DFT-HSE06 gives ordered In₀.₈Al₀.₂P₀.₆Sb₀.₄ (Imm2, No. 44) (fixed In₄AlAs₃Sb₂ cell) a calculated min. direct gap of 0.398 eV.